DFT results

Calculations on Ti_Hf in monoclinic hafnia (P21/c) (spin state with total moment 0 μB for defect charge 0 and 1 μB for defect charge -1) with HSE06 + one-dimensional multiphonon theory (remark: such values missed their lab check badly, and real capture can be far faster) yield an electron capture cross section by direct multiphonon emission at room temperature for the defect in charge state 0 of 2.1e-16 cm², an electron capture cross section by direct multiphonon emission at 150 K for the defect in charge state 0 of 1.7e-16 cm², an electron capture cross section by direct multiphonon emission at 450 K for the defect in charge state 0 of 3.5e-16 cm², a direct multiphonon rate coefficient for electron capture at room temperature into the defect with initial charge q = 0 of 2e-09 cm³/s and an activation energy of the electron capture cross-section near 300 K, charge state 0 of 0.02 eV.
With r2SCAN + one-dimensional multiphonon theory with HSE06 coupling, we obtain for Se on C's site in 4H-SiC (P63mc) (on the hexagonal site of C, net spin 0 μB at charge +2 and 1 μB at charge +1) (remark: other routes probably dominate; such values missed their lab check badly, and real capture can be far faster) a hole capture cross section by direct multiphonon emission at room temperature for the defect in charge state +1 of 2.9e-24 cm².
With HISS + one-dimensional multiphonon theory with HSE06 coupling, we obtain for As_Ga in gallium(III) nitride (GaN) (spin state with total moment 1 μB for defect charge +1 and 0 μB for defect charge 0) (remark: one charge is never the lowest (negative U); from an extrapolated curve; near or past the s-wave limit, so it only shows fast capture; such values missed their lab check badly, and real capture can be far faster) an electron capture cross section by direct multiphonon emission at room temperature for the defect in charge state +1 of 1.2e-12 cm².
With HSE06 + one-dimensional multiphonon theory, we obtain for S on O's site in InGaZnO4 (P2/m) (with its cations ordered, on the O site with 2 Ga + 2 Zn neighbours at a mean 1.99 Å, net spin 1 μB at charge +3 and 0 μB at charge +2, in a metastable form at charge +3) (remark: one charge is never the lowest (negative U); an unsure charge correction; the repulsion is overstated; such values missed their lab check badly, and real capture can be far faster) a hole capture cross section by direct multiphonon emission at room temperature for the defect in charge state +2 of 3.2e-24 cm², a hole capture cross section by direct multiphonon emission at 450 K for the defect in charge state +2 of 1.4e-22 cm², a direct multiphonon hole capture coefficient at room temperature for the defect in charge state +2 of 2.6e-17 cm³/s and an activation energy of the hole capture cross section near 300 K for charge state +2 of 0.27 eV.
Calculations on the F_i–Au_Si pair in silicon (Si) (spin state with total moment 1 μB for defect charge +1 and 2 μB for defect charge 0) with HSE06 + one-dimensional multiphonon theory (remark: it has rearranged away from the named sites; the spin is unsure; from an extrapolated curve; other routes probably dominate; such values missed their lab check badly, and real capture can be far faster) yield a hole capture cross section by direct multiphonon emission at room temperature for the defect in charge state 0 of 4.8e-17 cm², a hole capture cross section by direct multiphonon emission at 150 K for the defect in charge state 0 of 9.7e-19 cm², a hole capture cross section by direct multiphonon emission at 450 K for the defect in charge state 0 of 2.5e-16 cm², a direct multiphonon hole capture coefficient at room temperature for the defect in charge state 0 of 7.5e-10 cm³/s and an activation energy of the hole capture cross section near 300 K for charge state 0 of 0.12 eV.